At the r2SCAN level, Ag8Al4Na [I4/mmm] shows a calculated band gap E_g of 0.0 eV.
According to r²SCAN's bands fitted to HSE06's (with spin-orbit coupling), MoO6Sc2 [P4_2/mnm] has a HSE06+SOC band gap of the bands used of 3.07 eV.